DFT results

Compound	Case	Method	Shortest Re-Re distance in the cluster [Å]	d_min to surface Te [Å]	Total Bader charge of the cluster [e]	Total Hirshfeld spin moment of the cluster [Bohr magnetons]	Cluster adhesion energy referenced to the unrelaxed gas-phase cluster in its supported shape (positive means bound) [eV]
cluster of 3 Re atoms on a MoTe2 monolayer	lowest-energy 3D or upright configuration	r2SCAN+rVV10	2.26	2.56	0.20	0.8	4.08